Calculated properties

| compound | case | functional | remark | result |
|---|---|---|---|---|
| hydroxylated α-Al2O3(0001) (15.3 bridging OH/nm²) | band of the bend of OH bonded to two Al (the highest in wavenumber of 3 such; one mode per cell) at the reacting site before the step O-H* + SiPh(OMe)3 → O-SiPh(OMe)2* + MeOH, simulation cell of 1.4 nm² | DFT (PBEsol) | not checked against measurements; rough, from few k-points | infrared intensity per cell, sum of the two in-plane polarizations 37 km/mol |
| amorphous Ga-Zn oxide (Ga:Zn = 2:1) | O atom (neighbours Ga at 1.83 Å (which has 3 O), Ga at 1.98 Å (5 O), Ga at 2.07 Å (5 O); 2.87 Å from the defect) at an O vacancy (charge 0; the missing O was bonded to 2 Ga and 1 Zn; nearest metals Ga at 1.5 Å, Ga at 1.6 Å, Zn at 1.6 Å, Zn at 3.7 Å and Ga at 3.8 Å), 1 eV broadening, energy scale calibrated to ZnO's measured peak | r²SCAN with half a core hole | such values missed their lab check; a learned potential made the glass | leading-edge position of the O K-edge XAS at σ_abs = 0.25 Mb 531.47 eV; O K-edge XAS centroid (528–548 eV) 539.28 eV; energy of the 1st of 2 peaks in the oxygen K-edge X-ray absorption spectrum 534.4 eV; O K-edge photoabsorption peak location (no. 2 of 2) 539.5 eV |